DFT results

InAg2PdCo (No. 156), +2.4% biaxial strain in the (0001) plane, other dimensions held by r²SCAN (remark: without LO-TO splitting) → highest zone-center phonon frequency 187 cm-1